Computed values

| Crystal | Symmetry | Method | Electron effective mass [m_e] |
|---|---|---|---|
| K2MgSnTe4 | I-42m | PBEsol | 0.32 |